Computed values

CaZn₅ (space group P6/mmm)
functional: RPBE
remark: not checked against measurements
square of the intraband plasma energy along the a axis: 33.0 eV²
(ħω_p,c)²: 45.1 eV²

reaction Ni(EtCp)2(g) + Si2H6(g) → NiSi2(s) + 2 cyclo[C(CCH2)CHCHCHCH](g) + 6 H2(g)
functional: optB88-vdW//rev-vdW-DF2
remark: this method missed its lab check, putting depositions too far uphill
reaction energy (electronic): 3.87 eV
reaction free energy at 200 °C with each gas at 1 bar: -0.55 eV
reaction free energy at 300 °C with each gas at 1 bar: -1.29 eV
reaction free energy at 400 °C with each gas at 1 bar: -2.04 eV

rutile GeO2 (space group P42/mnm), N on O's site, charge +2, spin 1/2, about C1 symmetry, nucleus: Ge with 6 O at 1.81 to 1.98 Å, 2.72 Å from the atom with the most spin
functional: HSE06
remark: this charge is never the stable one; the isotropic part lacks core polarization
isotropic ⁷³Ge hyperfine constant: -11.8 MHz
⁷³Ge axial hyperfine parameter b (defined by A∥ = a + 2b): -1.01 MHz

isolated Nb⁰–Rh⁰ atom pair, lowest state found, E(AB) − E(A) − E(B)
functional: scalar-relativistic ωB97M-V
remark: not checked against measurements
pair potential V(r) at r = 1.3 Å: 36.88 eV
pair potential V(r) at r = 1.4 Å: 20.05 eV
pair potential V(r) at r = 1.5 Å: 9.694 eV
pair potential V(r) at r = 1.6 Å: 3.392 eV
pair potential V(r) at r = 1.8 Å: -2.300 eV
pair potential V(r) at r = 2 Å: -3.677 eV

wurtzite GaN with Y on 16.7% of the cation sites, (0001) film at 0% biaxial strain, one quasi-random Ga40Y8N48 cell
functional: LDA
remark: not checked against measurements
a: 3.257 Å
lattice parameter c: 5.203 Å

perovskite phase of SrHfO₃, epitaxial (001) film at -3% misfit strain, I4/mcm symmetry, a_pc ≤ b_pc, single-domain state at 0 K, strain held fixed
functional: r2SCAN+rVV10 with PBEsol's Born charges and ε∞
remark: not checked against measurements
secant permittivity along the film normal between ±1 MV/cm: 27.6
induced polarization along the film normal at E = 1 MV/cm: 2.36 μC/cm²
energy density ∫E dP on charging to 1 MV/cm along the surface normal: 1.17 J/cm³

F adsorbed on L1_2-Al₃Lu(111) (one atom per surface cell), surface cell area 120 Å²
functional: LAK + Boltzmann transport
remark: the same calculation in r2SCAN missed its lab check on pure metals
diffuse scattering fraction 1 - p (0 for specular scattering): 0.683
surface-scattering contribution to the resistivity–thickness product per surface, thick-film limit: 15.11 μΩ cm nm
per-defect diffuse scattering cross section: 4.8 Å²
defect-induced increase in the resistivity-thickness product, scaled to a defect density of 1 nm⁻²: 1.06 μΩ cm nm

InGaZnO₄ quenched into the amorphous state at 270 K ps⁻¹, O atom (bonded to 1 In, 1 Ga and 1 Zn at 1.82 to 2.02 Å), defect-free, melt-quenched sample 6
functional: HSE06 on r2SCAN geometries
remark: such values missed their lab check; a learned potential made the glass
nuclear quadrupole coupling constant C_Q of ¹⁷O: 5.79 MHz

Ir(111) (clean surface), Cl atom (in Cl2Si; bonded to Si) of reacted SiH2Cl2 (split into Cl2Si (on Ir) and 2 × H (on Ir)), surface coverage 0.98 nm⁻²
functional: r2SCAN ΔSCF on r2SCAN+rVV10 geometries
remark: not checked against measurements; other products may be lower
Cl 2p3/2 binding energy plus the adsorbate-free surface's work function minus the 2p3/2 binding energy of Cl bonded to Si in gaseous SiH₂Cl₂: -1.82 eV
Cl 2p3/2 binding-energy shift excluding final-state relaxation, relative to Cl bound to Si in gaseous SiH₂Cl₂ and aligned to the vacuum level by adding the adsorbate-free work function: 0.60 eV
Cl 2p3/2 BE shift due to final-state effects, referenced to Cl bound to Si in SiH₂Cl₂ vapor (WF of the adsorbate-free surface added to the BE): -2.42 eV

ordered Hf₀.₅Zr₀.₅O₂ (space group Pc), La_Hf-Hᵢ associate, polar orthorhombic phase, Hf and Zr in alternate (001) planes, charge 0, C1 symmetry, local vibrational mode: the highest of 2, mainly a stretch of O-H
functional: r2SCAN
H→D isotope shift of the defect's harmonic vibrational frequency: -977.0 cm-1
harmonic frequency ratio r = ω(H)/ω(D) for deuterium substitution of the defect's hydrogen: 1.376
¹⁶O → ¹⁸O isotope shift of the harmonic frequency for an O atom 0.97 Å from the defect H atom: -11.0 cm-1

Cu (space group Fm3̄m), freestanding 2.32-nm-thick (100)-oriented thin film, 13 monolayers, 300 K, transport along [011]
functional: r2SCAN
remark: not checked against measurements
ballistic conductance normalised to width: 33.9 G₀/nm
Sharvin conductance per unit area: 1.13 ×10¹⁵ S/m²
ballistic conductance per area normalized to the bulk value: 0.963
σ/σ_bulk in the constant relaxation time approximation with τ = τ_bulk: 0.914

alpha-quartz SiO₂, point defect Be_Si, charge -2, C2 symmetry, atom: the defect's Be, with 4 O as neighbours
functional: HSE06 at r2SCAN's lattice
highest single-atom vibrational wavenumber with all other atoms frozen: 713 cm-1

hydrolysis of the B–F bond in [B(OH)₃–F]⁻ by H2O in aqueous solution, 3 further explicit waters, in pure water, dissociative path
functional: PBE0-D3(BJ)/SMD//B3LYP-D4
remark: this method missed its lab check
largest free energy barrier at 25 °C measured from the reactants or any preceding minimum: 40.8 kJ/mol
lg(k/s⁻¹) per bond from Eyring theory in pure H2O at 25 °C: 5.6

amorphous In-Ga-Zn oxide (In:Ga:Zn = 2:1:2), In atom (with a share of the trapped electrons; neighbours O at 2.15, 2.15, 2.17 and 2.20 Å; nearest metal Zn at 2.73 Å; 1.88 Å from the defect) at an O vacancy (charge 0; the missing O was bonded to 1 In, 1 Ga and 2 Zn; nearest metals Zn at 1.5 Å, Ga at 1.7 Å, In at 1.9 Å, Zn at 2.6 Å and Zn at 3.6 Å)
functional: HSE06 ΔSCF on r2SCAN geometries
remark: not checked against measurements; a learned potential made the glass
In 3d chemical shift in binding energy, referenced to the average of all In sites in the defect-free film: -0.20 eV

Ti-doped tetragonal Hf₀.₅Zr₀.₅O₂ (P42/nmc) with 6.25% of the cation sites substituted, epitaxially strained to the (001) plane of the polar phase at -1% biaxial strain, in its own lowest-energy orientation, single Hf₁₅Zr₁₅Ti₂O₆₄ SQS
functional: LDA
remark: not checked against measurements
min(a_pc, b_pc, c_pc): 4.926 Å
intermediate-length cell edge in the pseudocubic setting: 5.029 Å
long-axis lattice parameter of the pseudocubic cell: 5.134 Å

bulk solid phase of LiF (space group Fm-3m), etch reaction LiF(s) + H2(g) → LiH(g) + HF(g)
functional: RPBE//r2SCAN+rVV10
remark: only r2SCAN+rVV10 has a lab check's verdict
ΔE_overall per atom removed: 4.41 eV